{"compound": "NaAgFe2S4", "space_group": "P21, no. 4", "method": "r2SCAN meta-GGA", "ρ [g/cm^3]": 3.52, "decomposition energy (negative if stable) [meV atom⁻¹]": 7, "crystal binding energy relative to isolated atoms [eV atom⁻¹]": 3.81}
{"compound": "ScWP2", "space_group": "P1, no. 1", "system": "non-spin-polarized", "method": "r2SCAN+rVV10", "ρ [g/cm^3]": 7.22, "crystal binding energy relative to isolated atoms [eV atom⁻¹]": 5.92, "total DOS at the Fermi energy [per eV per atom]": 0.282}
{"compound": "Mn3Ni2Be20Al5", "space_group": "I-4m2, no. 119", "method": "r2SCAN meta-GGA", "ρ [g/cm^3]": 3.58, "decomposition energy (negative if stable) [meV atom⁻¹]": -17, "crystal binding energy relative to isolated atoms [eV atom⁻¹]": 4.01, "total DOS at the Fermi energy [per eV per atom]": 0.28}
{"compound": "Na2CdOF2", "space_group": "I4/mmm", "method": "r2SCAN+rVV10", "ρ [g/cm^3]": 4.76, "decomposition energy (negative if stable) [meV atom⁻¹]": 40, "crystal binding energy relative to isolated atoms [eV atom⁻¹]": 3.76}
{"compound": "α-aluminum fluoride", "method": "r2SCAN meta-GGA", "ρ [g/cm^3]": 3.24, "decomposition energy (negative if stable) [meV atom⁻¹]": -3833, "crystal binding energy relative to isolated atoms [eV atom⁻¹]": 5.43, "experiment": "density 3.1 g/cm³ (trigonal), cohesive energy 2067.5 kJ/mol, or 5.3571 eV per atom (298.15 K, enthalpy of atomisation at 298 K)"}
{"compound": "ZrNbAl", "space_group": "I41md, no. 109", "method": "r2SCAN meta-GGA", "ρ [g/cm^3]": 6.26, "decomposition energy (negative if stable) [meV atom⁻¹]": 29, "crystal binding energy relative to isolated atoms [eV atom⁻¹]": 5.59, "total DOS at the Fermi energy [per eV per atom]": 0.95}
{"compound": "ZnGa2TiO6", "space_group": "Cm, no. 8", "method": "r2SCAN meta-GGA", "ρ [g/cm^3]": 5.57, "decomposition energy (negative if stable) [meV atom⁻¹]": 33, "crystal binding energy relative to isolated atoms [eV atom⁻¹]": 5.26}
{"compound": "Cs3Al3Si20", "space_group": "Pm-3n, no. 223", "system": "non-spin-polarized", "method": "LAK", "ρ [g/cm^3]": 2.94}
{"compound": "Zr3O", "space_group": "R-3c, no. 167", "method": "r2SCAN meta-GGA", "ρ [g/cm^3]": 6.68, "decomposition energy (negative if stable) [meV atom⁻¹]": -13, "crystal binding energy relative to isolated atoms [eV atom⁻¹]": 6.50, "total DOS at the Fermi energy [per eV per atom]": 0.34}
{"compound": "K2HgSn", "space_group": "Cmcm, no. 63", "method": "r2SCAN+rVV10", "ρ [g/cm^3]": 4.53, "crystal binding energy relative to isolated atoms [eV atom⁻¹]": 1.83}
{"compound": "Cu4FeGaRh4O11", "space_group": "P3m1, no. 156", "method": "r2SCAN+U", "ρ [g/cm^3]": 6.64, "decomposition energy (negative if stable) [meV atom⁻¹]": 35}
{"compound": "ScTi4Mn2", "space_group": "I4/mmm, no. 139", "method": "r2SCAN meta-GGA", "ρ [g/cm^3]": 4.70, "decomposition energy (negative if stable) [meV atom⁻¹]": 49, "crystal binding energy relative to isolated atoms [eV atom⁻¹]": 4.20, "total DOS at the Fermi energy [per eV per atom]": 0.70}